At the vdW-DF3-opt2 level, LaY₄ (space group I4/m, tetragonal) shows a density of states within about 0.2 eV of the Fermi energy of 1.597 states/eV per atom.
According to PET-MAD-S 1.6 (machine-learned potential), Mg4PtCu (space group I422) has a C44 of 32.58 GPa and a polycrystalline Poisson's ratio ν (Hill average) of 0.302.